{"compound": "pristine Ni(111)", "system": "Mo atom (in C5MoO5; bonded to 5 C and O, and to 3 Ni of the surface) of reacted Mo(CO)6 (split into C5MoO5 (on Ni) and CO (on Ni)), coverage 1.20 per nm²", "method": "r2SCAN+rVV10", "remark": "other products may be lower", "shortest bond length Mo-C [Å]": 1.95, "longest bond length Mo-C [Å]": 2.54, "bond length Mo-O [Å]": 2.29, "shortest bond length Mo-Ni (to the surface) [Å]": 2.46, "longest bond length Mo-Ni (to the surface) [Å]": 2.71, "height above the adsorbate-free surface's top heavy atom [Å]": 2.1}